First-principles data

formula & space group & case & theory & remark & result \\
\hline
a-InGaZnO4 (cooling rate 3 K/ps) & - & O atom (bonded to 1 In, 1 Ga and 2 Zn at 1.88 to 2.57 Å), sample 8, generated by quenching, no defect introduced & LAK on r2SCAN geometries & such values missed their lab check; a learned potential made the glass & quadrupole coupling C_Q of ¹⁷O 3.58 MHz \\
gas-phase reaction Ru(CO)4(py) → Ru(CO)4 + pyridine & - & py: pyridine & r2SCAN-D4//PBE0-D3(BJ) & this method missed its lab check & bond dissociation enthalpy at 298 K 114.5 kJ/mol \\
SiHF3 on Rh(211) & - & - & optB88-vdW//rev-vdW-DF2 & the same calculation in rev-vdW-DF2 missed its lab check; some starts fell apart, so it may be short-lived & adsorption energy (negative if bound) -0.31 eV; formation energy (against HF(g), SiH4(g) and H2(g)) -4.37 eV \\
ZrBr4 adsorbed on α-cristobalite SiO2(101) with 4.9 single silanols per nm² & - & coverage 0.61 per nm², intact & r2SCAN+rVV10 & - & deformation energy of the surface 0.54 eV; deformation energy of the adsorbate 1.10 eV; interaction energy of the deformed adsorbate and surface -2.74 eV; nonlocal dispersion term of the adsorption energy -0.50 eV; zero-point energy change on adsorption 0.02 eV; highest harmonic wavenumber of the adsorbate 297 cm-1 \\
tantalum & Im-3m, cubic & exchange of a solute Cu atom with a neighboring Ta vacancy, hop length 2.86 Å, hop vector (0.5, 0.5, 0.5) in units of the lattice vectors a, b, c & r2SCAN + a wind-force scattering model & this method missed its lab check; its sign is often wrong in transition metals & electron-wind coefficient K, the wind's effective charge times the resistivity (negative if pushed along the electron flow) (current along the jump) 57 μΩ cm \\
the aqueous cleavage of the Si-H bond of SiH3-H by OH⁻ & - & 3 further explicit waters, etchant at 1 mol/L, associative path & B3LYP-D4/C-PCM & this method missed its lab check & Gibbs energy rise at 25 °C (between the two points that set ωB97M-V's barrier) 90.6 kJ/mol \\
CH2CCC adsorbate on the Ni/Si-terminated NiSi(111) slab with a pre-existing Si adlayer of 13.0 atoms nm⁻² & - & lateral cell area: 1.16 nm² & RPBE//rev-vdW-DF2 & the same calculation in rev-vdW-DF2 missed its lab check on clean surfaces; the surface itself rearranges & formation energy (against CH4(g) and H2(g)) 7.43 eV; change in adsorption energy from the clean surface (positive if weaker) 1.06 eV \\
amorphous HfO2 surface bearing 6.7 OH groups per nm² & - & reaction O-H* + Hf(MeCp)2Me(OMe) → O-Hf(MeCp)2(OMe)* + CH4 (Hf(MeCp)2Me(OMe) = methoxo(methyl)bis(methylcyclopentadienyl)hafnium) at a full inhibitor layer of trimethoxy(propyl)silane (bound by Si(nPr)(OMe)3 + H* → SiC5H13O2* + CH4O; 2.5 per nm²), less one molecule per cell,, surface cell area 1.19 nm², p = 10 Pa & transition-state theory on r2SCAN+rVV10 & not checked against measurements; a spectator ligand has slipped on or left its metal; one patch of a glass that a learned potential made; with estimated vibrations & log10 of the net rate per site in s⁻¹, ignoring competing reactions (150 °C) -15.9; log10 of the net rate per site in s⁻¹, ignoring competing reactions (250 °C) -13.8; log10 of the net rate per site in s⁻¹, ignoring competing reactions (350 °C) -12.4 \\
acid dissociation [Sn(H2PO4)(H2O)4]⁺(aq) ⇌ [Sn(HPO4)(H2O)3](aq) + H2O + H⁺(aq) & - & ligand, in any protonation state: phosphate & r2SCAN-D4/SMD//B3LYP-D4 with no outer waters and a literature proton hydration energy & the same calculation in ωB97M-V/SMD missed its lab check; the method's mean absolute error on like measurements is 4.0 log units & pKa at 25 °C -0.7 \\
Bi on N's site in free-standing monolayer h-BN & - & - & r2SCAN+rVV10 & - & most stable charge with Fermi level in mid gap 0.00 e \\
amorphous HfO2 sandwiched between TiN(001) electrodes with 5.2 additional O atoms/nm² & - & O atom (bonded to 4 Hf at 2.19 to 2.32 Å; 3.4 Å from the defect's centre; 4.9 Å into the amorphous HfO2 from the electrode's outer plane) at N on O's site (2.1 Å into the amorphous HfO2 from the electrode's outer plane) in a stack & r2SCAN ΔSCF & atoms' shifts narrowly missed their lab check; one small model of the interface; the stack has a lower, rebuilt form; the shift's zero is unsure by a few tenths of an eV & core-level O 1s binding-energy shift (relative to the mean line 3 to 5.5 Å from the metal in the amorphous HfO2 without the defect) 0.04 eV \\
gaseous Mo(cod) & - & name: (1,5-cyclooctadiene)molybdenum & ωB97X-D3(BJ) & - & Hirshfeld charge on the Mo atom 0.51 e; Hirshfeld charge on the 1,5-cyclooctadiene ligand -0.51 e; Hirshfeld spin population on the Mo atom 1.95; Hirshfeld spin population on the 1,5-cyclooctadiene ligand 0.05 \\
phosphorus–oxygen bond rupture in a cluster model of P2O5–SiO2 glass, PO(OH)2-OPO(OH)2, on reaction with HF in aqueous media & - & 3 additional explicit water molecules, 1 M etchant, associative mechanism & ωB97M-V/SMD//B3LYP-D4 & this method missed its lab check; the change with temperature is unreliable & Gibbs energy barrier at 80 °C (largest rise from the reactants or any minimum reached first) 80.3 kJ/mol; log10 of the Eyring rate per bond in s⁻¹ (80 °C, 1 mol/L of etchant) 1.0 \\
MoAl5 & R-3c, rhombohedral & random substitution of aluminum by molybdenum, 6.2 defects per 100 lattice sites, i.e. 8% of the Al sublattice, static lattice, directionally averaged & r2SCAN + Kubo-Greenwood on PBEsol geometries & not checked against measurements; the true value may be far higher, owing to localization & residual resistivity 313 μΩ cm; residual resistivity per defect concentration 50 μΩ cm per % of sites \\
the reaction Ni(dmap)2* → Ni(CH3N(CH3)CH2C(CH3)O)(dmap)* + H* on Ni-terminated δ-Ni2Si(100) (axes b < a < c) & - & dmap: 1-dimethylamino-2-propoxide & r2SCAN+rVV10//rev-vdW-DF2 & the same calculation in rev-vdW-DF2 missed its lab check; the barrier may be too low, as DFT didn't follow the whole path & activation barrier from the adsorbed reactant 1.13 eV; energy of the transition state relative to the gas-phase reactant -1.91 eV \\
non-crystalline silicon oxycarbide containing 9 atom % C but no H (simulation cell Si42C10O64) & - & one Kr atom & r2SCAN on r2SCAN+rVV10 geometries & not checked against measurements; the glass is a bond-switching model & barrier to permeation (highest point of the easiest path through the glass, relative to the free gas, median over 5 cells) 1.63 eV; barrier to diffusion (highest point of the easiest path through the glass, relative to the lowest site, median over 5 cells) 1.73 eV \\
gas-phase reaction Si(NMe2)3(NEt2) → Si(NMe2)3 + NEt2 & - & - & a collision-limit estimate on CCSD(T)//PBE0-D3(BJ) & not checked against measurements & log10 of an upper bound on the high-pressure rate constant in s⁻¹ (200 °C) -24.1; log10 of an upper bound on the high-pressure rate constant in s⁻¹ (300 °C) -16.2; log10 of an upper bound on the high-pressure rate constant in s⁻¹ (400 °C) -10.6 \\
the reaction CCHCHCCCH2CC* → CCHCHCCCHCC* + H* on Ir(211) & - & - & non-spin-polarized r2SCAN+rVV10//rev-vdW-DF2 & the same calculation in rev-vdW-DF2 missed its lab check; these minima needn't be the lowest & forward barrier from the local minimum just before the transition state 0.778 eV; reverse barrier from the local minimum just after the transition state 0.299 eV \\
OSG network (SiCOH) of composition Si22C22O33H66 with as many CH3 groups as silicon atoms & - & reaction Si-CH3 + HF → Si-F + CH4 of one molecule with one Si-CH3 bond, one bond picked for low TS energy, initial length 1.85 Å, attacked Si coordination: 2 O + 2 C, leaving C coordination: 3 H + 1 Si (111°, 111°, 113° to the bond), values for the product & r2SCAN+rVV10 & the glass is a bond-switching model & Bader charge of the attacked Si 3.16 e; Bader charge of the molecule's F -0.86 e \\
(011) twin interface in monoclinic ZrO2 & - & - & HSE06 & from thin grains and few k-points, so it can be tenths of an eV off; the two grains' band edges are offset, which narrows the gap; may depend on the cell's size & calculated band gap 5.02 eV; highest occupied level relative to the bulk valence band maximum 0.04 eV; lowest empty level relative to the bulk conduction band minimum 0.22 eV \\
gaseous TiCl(OEt) & - & name: chloro(ethoxo)titanium & B2GP-PLYP-D3(BJ)//ωB97X-D3(BJ) & not checked against measurements & vertical ionization energy 7.29 eV; adiabatic ionization energy 7.02 eV \\
rock salt Al0.67Sc0.33N with Ti on 2.08% of the cation sites and C on 2.08% of the anion sites & - & stress-free, one quasi-random Al31Sc16TiCN47 cell & LDA & not checked against measurements & lattice constant a 4.183 Å \\
oxygen vacancy (V_O) close to the interface between amorphous HfO2 and amorphous In3GaZn2O8 & - & z = 0.1 Å into a-HfO2 (z = 0 at interface 2), bonding neighbors: 2 Hf, 1 Zn, E_F = 0 at the a-In3GaZn2O8 VBM, O2 molecules as chemical potential reference & r2SCAN & one site in one model; a nearby site is lower; a lower state of another sort isn't counted; a lower structure may be missing; not checked against measurements & formation energy (charge +2) -0.31 eV \\
bare TiN(100) slab & - & reaction Mo(NMe2)4 → C8H23MoN4* + H* (by C-H scission, on the surface's metal atoms; Mo(NMe2)4 = tetrakis(dimethylamido)molybdenum) at a full inhibitor layer of bis(dimethylamino)dimethylsilane (bound by SiMe2(NMe2)2 → SiC4H12N* + C2H6N*; 1.1 per nm²), slab cell with a surface area of 1.78 nm² & r2SCAN+rVV10 & not checked against measurements; its electronic state is in doubt; other bonds change too & reaction energy (from the separated reactants to the adsorbed products) -0.12 eV \\
NiAs-type CuSn & P63/mmc & r2SCAN structure & LAK & - & ballistic conductance per area (across the (0001) plane) 0.779 ×10¹⁵ S/m²; ballistic conductance per area (across the (10-10) plane) 0.810 ×10¹⁵ S/m²; ballistic conductance per area (across the (11-20) plane) 0.809 ×10¹⁵ S/m²; ballistic conductance per area (across the (10-11) plane) 0.783 ×10¹⁵ S/m² \\
MgO & Fm-3m & Sn on Mg's site & HSE06 & - & distance from the Sn atom to its nearest neighbour, O (charge +2) 2.05 Å; displacement of the Sn atom from the lattice site (charge +2) 0.01 Å \\
clean Cu(111) & - & MoO2Cl2 adsorbed on a full inhibitor layer of pyridine (bound by pyridine → C5H4N* + ½ H2; 4.7 per nm²), less one molecule per cell,, slab cell with a surface area of 1.48 nm² & rev-vdW-DF2//r2SCAN+rVV10 & not checked against measurements; the inhibitors move aside, over an unknown barrier & molecular adsorption energy (negative if bound) -1.09 eV \\
wurtzite GaN containing 6.25 at.% boron relative to total cations & - & no applied stress, one SQS realization with cell contents Ga45B3N48 & PBEsol & the same calculation in r2SCAN+rVV10 missed its lab check & optical permittivity perpendicular to c 5.82; optical permittivity along c 6.02 \\
Ge-doped polar orthorhombic ZrO2 (Pca2₁) with Ge on 6.25% of cation sites & - & fully relaxed at zero stress, one Zr30Ge2O64 special quasirandom structure, uniform switching path that exchanges the polar and spacer layers & r2SCAN+rVV10 & - & volume per cation site (at the transition state) 33.85 Å³; calculated band gap (at the transition state) 4.53 eV \\
gaseous IrCp(NCMe)⁺ & - & doublet, cation of: (acetonitrile)(cyclopentadienyl)iridium & ωB97X-D3(BJ) & - & shortest Ir-C distance (center to ligand) 2.115 Å; longest Ir-C distance (center to ligand) 2.219 Å; Ir-N distance 2.014 Å; Cp-Ir-N angle 142 degrees \\
the reaction Al(CH3CH(CH2)CH3)(acac)* → Al(CH3CH(CH2)CH3)* + acac* on Al/Ir-terminated IrAl(110) & - & acac: acetylacetonate & optB88-vdW//rev-vdW-DF2 & this method puts whole depositions too far uphill & reaction energy (each species adsorbed separately) 1.00 eV \\
gaseous ZrCl3(acac)⁻ & - & doublet, anion of: (acetylacetonato)trichlorozirconium & ωB97X-D3(BJ) & - & shortest Zr-Cl distance (center to ligand) 2.418 Å; longest Zr-Cl distance (center to ligand) 2.473 Å; shortest Zr-O distance (center to ligand) 1.980 Å; longest Zr-O distance (center to ligand) 2.000 Å; smallest Cl-Zr-Cl angle 92 degrees; largest Cl-Zr-Cl angle 119 degrees \\